Computed values

HSE06 hybrid DFT predicts that NbTeS4 (space group P-1, #2) has a computed least direct gap of 1.18 eV, a computed band gap with spin-orbit coupling of 1.06 eV and a computed least direct gap with spin-orbit coupling of 1.21 eV.